RbCaI3 (space group R-3) by r²SCAN+rVV10 → volume 46.3 Å³/atom
Nb2SiB2 (space group #127), wavelength: 633, thickness: 10 by PBEsol, for the best-conducting or the mean polarisation (remark: above a zero of ε1 at 1.23 eV that is too damped to count) → energy of the lowest plasmon for the best-conducting or the mean polarisation 22.12 eV
Ir2Cs3Br9 (space group #194) by r2SCAN → density 5.19 g/cm³, energy above competing phases -21 meV/atom, cohesive energy 3.17 eV/atom
MgTiNi2Sb2 (space group I-42d) by r²SCAN+rVV10 → density 6.87 g/cm³, energy above competing phases -72 meV/atom, cohesive energy 4.31 eV/atom
AgMoO6As (space group #62) by r2SCAN → calculated Kane energy of the transition across the least direct gap 0.02 eV
Ru2CsP2 (space group #139) by r2SCAN → resistivity at 300 K 22.5 μΩ cm
Be3CuTa2 (space group #166) by r2SCAN (remark: the magnetic order is undecided) → largest atomic moment 0.26 μB, magnetisation 0.00 T, size of the spin polarisation at Fermi level 0.0 %, lead of parallel spins over the best other order -3 meV per magnetic atom
perovskite YLaO3 by r2SCAN → calculated band gap 4.97 eV
Zr2Sn (space group P63/mmc) by r2SCAN → volume 22.1 Å³/atom
V2RhAlO8 (space group #8) by r2SCAN → magnetic moment 0.00 μB/atom
AuNaS2 (space group #12) by r2SCAN (remark: without LO-TO splitting) → highest zone-center phonon 341 cm-1
AgPtY2 (space group #225) by r2SCAN → volume 22.2 Å³/atom
NbN2 (space group P-6m2) by r2SCAN → formation energy -0.55 eV/atom
Ga3SrLi (space group #166) by r2SCAN → resistivity at 300 K 39.7 μΩ cm
Cu2CaSi2 (space group #139) by r2SCAN → formation energy -0.43 eV/atom
LaKGeS4 (space group #4) by at 0 K, r²SCAN+rVV10 → largest clamped Pockels coefficient r 2.08 pm/V, largest clamped n³r 21.9 pm/V, clamped n³r over the permittivity along the field in the best direction 1.66 pm/V